Computed values

Within r²SCAN, CrCoPt2 (001) (space group No. 123) (CrCo termination above 2 Pt) is found to have an E_vac − EF of 4.15 eV.
Within r²SCAN, Rh2Al5 (10-10) (space group No. 194) (2 Al termination above Al) is found to have an E_vac − EF of 4.09 eV.